DFT results

Formula, Symmetry, Method, G_VRH [GPa], Young's modulus (Voigt–Reuss–Hill average) [GPa], max. Γ phonon freq. (computed cell) [cm⁻¹], Mixing enthalpy with respect to P-6m2 Sr2Ag2PSb and P-6m2 Sr2Au2PSb [meV per atom], ν_VRH, Aggregate compressional wave velocity V_P [km/s]
Sr2AgAuPSb, No. 8, DFT (PBEsol), 32.37, 81.84, 238.6, 2.181, 0.264, 3.801